Calculated properties

Compound & Symmetry & System & Theory & Remark & Result \\
\hline
restructured bare (001) surface of monoclinic HfO2 following exchange of 5.7 oxygen atoms per nm² for 2 Cl apiece & - & cell area 1.05 nm² & r2SCAN+rVV10 & a rebuilt layer, which a real surface needn't reach & number of broken back bonds in the cell 7 \\
HfO2/nitrided SiO2 on Si(001) & - & Si dangling bond (backed by two Si and one O) (charge +1; 0.9 Å into the Si from the Si/SiO2 interface at the channel's lower face; nearest its centre are Si at 0.0 Å, O at 1.6 Å and Si at 2.3 Å) in a stack & PBEsol on HSE06 geometries & atoms' shifts narrowly missed their lab check; one small model of the interface & initial-state Si 2p binding-energy shift caused by the defect (mean over 3 atoms 3.9 Å from the defect's centre, the lower in value of 2 sorts there) 0.32 eV; initial-state Si 2p binding-energy shift caused by the defect (mean over 2 atoms 3.9 Å from the defect's centre, the higher in value of 2 sorts there) 0.41 eV; initial-state O 1s binding-energy shift caused by the defect (mean over 2 atoms 4.1 Å from the defect's centre) 0.34 eV; initial-state O 1s binding-energy shift caused by the defect (one atom 4.3 Å from the defect's centre) 0.23 eV \\
bare, unpassivated (101) surface of the anatase polymorph of TiO2 & - & surface O atom (bonded to 2 Ti, and to Mo of the adsorbate; 0.2 Å above the adsorbate-free surface's top heavy atom) beside the adsorbed product of the step MoO2Cl2 → MoO2Cl* + Cl*, θ = 0.86 nm⁻² & r2SCAN+rVV10 & the product may have lower forms & shortest bond length O-Ti 2.08 Å; longest bond length O-Ti 2.24 Å; bond length O-Mo (to the adsorbate) 1.82 Å \\
bare Cu(111) & - & surface Cu atom (bonded to 9 Cu, and to Cl and Zr of the adsorbate; 0.1 Å above the adsorbate-free surface's top heavy atom; one of 4 alike) beside intact adsorbed ZrCl4, coverage 1.14 per nm² & RPBE ΔSCF on r2SCAN+rVV10 geometries & its lab check passed, but had no case like this & core-level Cu 2p3/2 binding energy (from the Fermi level, calibrated to one measured line) 932.58 eV; core-level Cu 2p3/2 binding-energy shift (relative to the substrate's own line) -0.23 eV \\
clean RuAl(110) surface & - & surface Ru atom (bonded to 6 Al and 4 Ru, and to Si of the adsorbate; 0.1 Å below the adsorbate-free surface's top heavy atom) beside intact adsorbed SiF4, θ = 1.00 nm⁻² & RPBE ΔSCF on r2SCAN+rVV10 geometries & its lab check passed, but had no case like this; partly dissociated, with a bond stretched by over 18%; its calibration, in a metal, may not carry over; at best metastable, as a reacted form is lower & core-level Ru 3d5/2 binding energy (from the Fermi level, calibrated to one measured line) 278.79 eV \\
a-Si3N4 with 4.3 NH2/nm² and 4.3 NH/nm² & - & F atom (in C4F5; bonded to C; F-C 1.37 Å; one of 3 alike) of reacted hexafluorobutadiene (split into C4F5 (on N) and F (on Si)), θ = 0.86 nm⁻² & PBEsol ΔSCF on r2SCAN+rVV10 geometries & its lab check passed, but had no case like this; one small patch, and a learned potential made the glass; the surface is metastable, as it has a lower form; other products may be lower; less sure, as electrons probably drifted into a level that the hole pulls down & core-level F 1s binding energy (from the vacuum level of the adsorbate-free surface, calibrated to one measured line) 690.95 eV \\
single gas-phase pair of neutral Cs and Ta atoms & - & zero of energy at infinitely separated atoms, lowest electronic state obtained & scalar-relativistic ωB97M-V & not checked against measurements & interaction energy (0.4 Å apart) 8527.9 eV; interaction energy (0.45 Å apart) 5894.0 eV; interaction energy (0.5 Å apart) 4213.2 eV; interaction energy (0.6 Å apart) 2312.2 eV; interaction energy (0.7 Å apart) 1328.0 eV; interaction energy (0.8 Å apart) 790.4 eV \\
Mg3Sn & P63/mmc & r2SCAN structure & LAK & - & product ρλ of resistivity and mean free path (constant mean free path, along a) 12.2 ×10⁻¹⁶ Ω m²; product ρλ of resistivity and mean free path (constant mean free path, along c) 9.39 ×10⁻¹⁶ Ω m²; product ρλ of resistivity and mean free path (constant mean free path, from the conductivity's mean over directions) 11.1 ×10⁻¹⁶ Ω m² \\
Pd2As & Cmc2_1, no. 36 & r2SCAN-optimized geometry with lattice parameters a < c < b & r2SCAN + spin-orbit coupling & - & ballistic conductance per area (across the (001) plane) 0.281 ×10¹⁵ S/m²; ballistic conductance per area (across the (100) plane) 0.298 ×10¹⁵ S/m²; ballistic conductance per area (across the (010) plane) 0.288 ×10¹⁵ S/m²; ballistic conductance per area (across the (110) plane) 0.296 ×10¹⁵ S/m²; ballistic conductance per area (across the (101) plane) 0.294 ×10¹⁵ S/m²; ballistic conductance per area (across the (011) plane) 0.289 ×10¹⁵ S/m² \\
amorphous phase of In-Ga-Zn-O with 2:1:1 cation stoichiometry & - & O atom (neighbours Zn at 1.92 Å (which has 4 O), Zn at 2.08 Å (4 O), In at 2.14 Å (5 O), In at 2.15 Å (5 O); 3.33 Å from the defect) at an O vacancy (charge +2; the missing O was bonded to 3 In and 1 Zn; nearest metals Zn at 2.1 Å, In at 2.2 Å, In at 2.8 Å, In at 2.9 Å and Ga at 3.1 Å) & r2SCAN with half a core hole & such values missed their lab check; a learned potential made the glass; includes a lasting rearrangement of the glass & shift of the onset of the O K-edge absorption (relative to the same atom without the defect) 0.20 eV; shift of the centroid of the O K-edge absorption (relative to the same atom without the defect) 0.02 eV \\
Ru(0001), with a quarter layer of O in hcp hollows (2×2) & - & reaction Hf(NEtMe)4 → C12H31HfN4* + H* (by C-H scission, on the surface's metal atoms; Hf(NEtMe)4 = tetrakis(ethylmethylamido)hafnium), 1.01 nm² cell, gas at 10 Pa & transition-state theory on r2SCAN+rVV10 & this method missed its lab check on sticking probabilities; crowded by its periodic images; with estimated vibrations & Arrhenius activation energy of the reaction from the adsorbed state (250 °C) 0.21 eV; log10 of the prefactor of the reaction from the adsorbed state in s⁻¹ (250 °C) 14.2; log10 of the rate constant of the reaction from the adsorbed state in s⁻¹ (250 °C) 12.1; log10 of the reverse rate constant in s⁻¹ (250 °C) 12.7; log10 of the reaction probability per collision (250 °C) 0.0 \\
gas-phase reaction Ir(acac)(cod) → Ir(cod) + acac & - & acac: acetylacetonato, cod: 1,5-cyclooctadiene & a collision-limit estimate on PBE0-D3(BJ) & not checked against measurements & log10 of an upper bound on the high-pressure rate constant in s⁻¹ (200 °C) -31.4; log10 of an upper bound on the high-pressure rate constant in s⁻¹ (300 °C) -22.1; log10 of an upper bound on the high-pressure rate constant in s⁻¹ (400 °C) -15.6 \\
nickel cluster containing 3 atoms on alpha-cristobalite SiO2(101), single silanol density 4.9 per nm² & - & most stable cluster geometry obtained, surface reaction not included & r2SCAN+rVV10 & this method missed its lab check; may include a change of the surface itself; rests on an intact structure that is metastable against reacting with the surface; the flat form isn't level & energy to detach one atom as an isolated adatom 1.58 eV \\
reaction Mo(C6H6)2(g) + Si2Cl6(g) + 3 H2(g) → MoSi2(s) + 2 C6H6(g) + 6 HCl(g) & - & - & optB88-vdW//rev-vdW-DF2 & this method missed its lab check, putting depositions too far uphill & electronic reaction energy 1.94 eV; reaction free energy with each gas at 1 bar (200 °C) -0.24 eV; reaction free energy with each gas at 1 bar (300 °C) -0.69 eV; reaction free energy with each gas at 1 bar (400 °C) -1.13 eV \\
aqueous conversion of [Ni(C2HO4)(H2O)5]⁺ (octahedral, triplet, ligand bound by 1 carboxyl O, protonated at carboxyl O) to [Ni(C2HO4)(H2O)4]⁺ (octahedral, triplet, ligand bound by 2 carboxyl O, protonated at carboxyl O) & - & balanced by liquid water; ligand, in any protonation state: oxalate & r2SCAN-D4/SMD//B3LYP-D4 with no outer waters & not checked against measurements & standard Gibbs energy change at 25 °C 0.9 kJ/mol \\
a shorted capacitor of wurtzite GaN (0001) between Pd(111) electrodes & - & 8 cation planes thick, fcc Pd strained to fit the film, abrupt single-domain model & PBEsol on r2SCAN+rVV10 geometries & not checked against measurements & out-of-plane electric field in the film (negative if it opposes the polarization) -1.2 MV/cm \\